r2SCAN+rVV10 run on slab of Si(110) whose top-layer atoms are each capped with one H, etch step (*Si)(*SiH)2Si(OH) + H2O(g) + H2O(g) → (*Si)(*SiH)Si(OH)2 + *SiH2 + H2O(g) (H2O breaking the Si-Si chain bond, with a second H2O as the proton's relay), 1.25 nm² surface cell finished: lower bound on the transition state's imaginary frequency = 827 cm-1
PBEsol on rescaled r2SCAN geometries run on titanium disilicide (space group Fddd), freestanding nanowire (growth direction [001], diameter 0.79 nm), bulk lattice parameters ordered a < b < c, periodic unit Ti₁₀Si₂₀ with 30 atoms (remark: partly reconstructed from the ideal cut) finished: density of states at the Fermi level (broadened, with the Fermi level inside its gap) = 0.170 states/(eV atom)
HSE06 on r2SCAN geometries run on amorphous indium gallium oxide with an atomic In:Ga ratio of 1:1, In atom (neighbours O at 2.12, 2.17, 2.18, 2.22 and 2.58 Å; nearest metal Ga at 3.30 Å; 1.95 Å from the defect) with the most spin in its sphere at an O vacancy (charge +1; the missing O was bonded to 2 In and 1 Ga; nearest metals In at 1.9 Å, In at 2.0 Å, Ga at 2.3 Å, Ga at 3.6 Å and Ga at 3.6 Å) (remark: not checked against measurements; a learned potential made the glass; this method's Ga and In couplings were 30 to 70% too small in two measured radicals; the isotropic part lacks core polarization; this form is never the stable one in HSE06) finished: isotropic ¹¹⁵In hyperfine coupling = 3736 MHz, principal ¹¹⁵In hyperfine value (smallest in size) = 3665 MHz, principal ¹¹⁵In hyperfine value (middle in size) = 3668 MHz, principal ¹¹⁵In hyperfine value (largest in size) = 3874 MHz
transition-state theory on optB88-vdW//r2SCAN+rVV10 run on OH-covered Cu₂O(100) (5.6 bridging OH per nm²), a model for native Cu oxide, reaction Mo(cht)(CO)3 → C10H7MoO3* + H* (by C-H scission; Mo(cht)(CO)3 = tricarbonyl(cycloheptatriene)molybdenum), surface cell area 1.43 nm², p = 10 Pa (remark: r2SCAN+rVV10 missed its lab check on sticking probabilities; a by-product's leaving isn't counted; the product can fall back, so it assumes a further step that takes 1 s; with estimated vibrations) finished: log10 of the net rate per site in s⁻¹, ignoring competing reactions (150 °C) = -19.1, log10 of the net rate per site in s⁻¹, ignoring competing reactions (250 °C) = -18.4, log10 of the net rate per site in s⁻¹, ignoring competing reactions (350 °C) = -17.9, log10 of the net rate per site in s⁻¹, ignoring competing reactions (450 °C) = -17.5
CCSD(T)//ωB97X-D3(BJ) run on the gas-phase dissociative electron attachment e⁻ + AlMe2(iBu) → AlMe2⁻ + iBu (remark: not checked against measurements) finished: thermochemical threshold energy at 0 K = 2.41 eV
rev-vdW-DF2 run on AlH2(iPr-amd) adsorbed on Co(0001), iPr-amd: N,N'-diisopropylacetamidinate (remark: this method missed its lab check) finished: adsorption energy (negative if bound) = -2.14 eV, formation energy (against Al(s), CH4(g), NH3(g) and H2(g)) = 4.08 eV
HSE06 + Boltzmann transport with a constant mean free path run on NbPdSi (space group Pnma), crystal structure from r2SCAN, cell edges b, a, c in order of increasing length (remark: the same calculation in r2SCAN missed its lab check) finished: ordinary weak-field Hall coefficient at 295 K (negative if electron-like) (field along a) = -3.60 ×10⁻¹⁰ m³/C, ordinary weak-field Hall coefficient at 295 K (negative if electron-like) (field along b) = -4.38 ×10⁻¹⁰ m³/C, ordinary weak-field Hall coefficient at 295 K (negative if electron-like) (field along c) = -2.08 ×10⁻¹⁰ m³/C, ordinary weak-field Hall coefficient at 295 K (negative if electron-like) (averaged over directions) = -3.35 ×10⁻¹⁰ m³/C
PBE0-D3(BJ)//ωB97X-D3(BJ) run on gas-phase dissociative ionization e⁻ + SnH2(OMe) → SnH2⁺ (as loosely held pieces) + OCH3 + 2 e⁻ (remark: not checked against measurements) finished: thermochemical threshold energy at 0 K = 9.84 eV
r²SCAN run on amorphous In-Ga-Zn oxide (In:Ga:Zn = 1:3:2), Ga atom (bonded to 4 O; 3.35 Å from the defect) at an O vacancy (charge +2; the missing O was bonded to 1 Ga and 2 Zn; nearest metals Zn at 2.4 Å, Zn at 2.6 Å, Ga at 2.8 Å, Ga at 3.4 Å and Ga at 3.4 Å) (remark: not checked against measurements; a learned potential made the glass; without the cell's charged background, about 0.2 eV higher per unit of positive charge; with the core hole its sign may differ) finished: initial-state Ga 1s binding-energy shift (relative to its element's mean in the defect-free film) = 0.14 eV, initial-state Ga 1s binding-energy shift (relative to the same atom without the defect) = -0.33 eV
RPBE on rescaled r2SCAN geometries run on nickel monosilicide (space group Pnma), brittle cleavage parallel to the (010) crystallographic plane, MnP prototype, lattice parameters b < a < c, cut across a 1.67 Å interplanar gap, each side ending in Ni and Si (remark: not checked against measurements) finished: relaxed work of separation (both faces together, in the 1×1 cell) = 3.29 J/m², rigid work of separation (both faces together, unrelaxed) = 3.47 J/m², peak traction (in rigid separation, estimated at r2SCAN's peak opening) = 26.6 GPa
r²SCAN run on Ag (space group Fm-3m), S on Ag's site at the top of the slip by 1/6[11-2] on (111) (remark: not checked against measurements) finished: segregation energy (on the site nearest the fault plane, negative if bound) = -0.082 eV, change in the fault energy per 1% of sites (estimated for a dilute random solution) = -3.7 mJ/m²
RPBE//rev-vdW-DF2 run on HCOO/Ir(111) (remark: the same calculation in rev-vdW-DF2 missed its lab check) finished: formation energy (against H2O(g), CH4(g) and H2(g)) = 2.03 eV
ωB97M-V//ωB97X-D3(BJ) run on fragmentation of gaseous HF⁺ to F⁺ and neutral H (remark: not checked against measurements) finished: dissociation energy at 0 K = 7.31 eV
transition-state theory on rev-vdW-DF2//r2SCAN+rVV10 (no better than guessing on published processes) run on bare Cu(111) versus amorphous SiO2 with 4.1 OH per nm², initial uptake of Hf(NO3)4 after the inhibitor (dimethylamino)trimethylsilane (100 Pa; a full layer wherever it stays), precursor at 10 Pa (remark: this method missed its lab check on sticking probabilities; first steps on ideal surfaces, not a film's selectivity; one patch of a glass that a learned potential made; the slab has a lower form; this approach missed its lab check on selectivity; uptake on Cu(111) may be too high; uptake on SiO2 may be too high) finished: log10 of the uptake rate on Cu(111) over that on SiO2 (150 °C) = 25.8, log10 of the uptake rate on Cu(111) over that on SiO2 (250 °C) = 22.0
transition-state theory with Eckart tunneling on ωB97M-V//ωB97X-D3(BJ) run on the gas-phase oxidative addition IrCp(CO) + H2O → IrHCp(OH)(CO) (remark: this method missed its lab check on rates; needs a change of spin, so may be far slower; overstated, as the saddle lies below the reactants; may be far slower at low pressure; strong spin-orbit coupling is left out) finished: log10 of the reaction probability per collision (100 °C, singlet path, high-pressure limit) = -1.9, log10 of the reaction probability per collision (200 °C, singlet path, high-pressure limit) = -2.6, log10 of the reaction probability per collision (300 °C, singlet path, high-pressure limit) = -3.0, log10 of the reaction probability per collision (400 °C, singlet path, high-pressure limit) = -3.2
RPBE run on coincidence interface of Al-terminated θ-CuAl2(001) with Ti(0001), domain matching at 3:15 surface unit cells, 15° twist, Ti carrying strains of 0.1% and -3.6% (remark: the same calculation in r2SCAN missed its lab check; an idealized interface; the partner is strained, as a thick film wouldn't be; the partner has distorted; the interface was relaxed in a higher electronic state; its electronic or magnetic state is unsure) finished: work of adhesion = 2.79 J/m², work of separation (each face keeping its interfacial atoms) = 2.82 J/m²